Simulation summary

[GGA-PBEsol] gallium arsenide (P3m1, #156), neutral gallium vacancy defect, 36-atom simulation cell, Ga-rich chemical potentials: E_f = 3.0 eV
[revPBE] anti-rutile dititanium nitride, neutral hydrogen interstitial, 24-atom simulation cell, Ti-rich chemical potentials (remark: doubtful: it includes the strain energy of another functional's geometry): E_f = -0.3 eV
[PBE+D3(BJ)] BiSb3S2Te4 (Cm, #8), neutral tellurium vacancy defect (site 3 of 4), supercell size: 30 atoms, reference: pure elements: E_f = 1.6 eV
[r²SCAN] Hf4CN2 (Cmme, #67), neutral nitrogen vacancy defect (site 2 of 2), supercell size: 28 atoms, reference: pure elements (remark: doubtful: it includes the strain energy of another functional's geometry): E_f = 3.6 eV
[optB88-vdW] SnSi4C3Ge2 (P3m1, #156), neutral silicon on the germanium site (3-fold site), supercell size: 30 atoms, reference: pure elements (remark: doubtful: it includes the strain energy of another functional's geometry): E_f = -0.3 eV
[PET-OMat-S (machine-learned potential)] ZrAl3-type Pd3Tl (I4/mmm), neutral H interstitial, 32-atom cell, Pd-rich: E_f = -0.4 eV
[r2SCAN+D4] kyanite (Al2SiO5) (P-1, #2), neutral aluminum on the silicon site (site 1 of 2), supercell size: 32 atoms, reference: pure elements (remark: doubtful: it includes the strain energy of another functional's geometry): E_f = 2.5 eV
[SevenNet-0 (machine-learned potential)] ordered W0.75Mo0.25Se2 (Pmm2, #25), neutral molybdenum on the selenium site (site 1 of 4), supercell size: 24 atoms, reference: pure elements (remark: doubtful: it includes the strain energy of another functional's geometry): E_f = 3.8 eV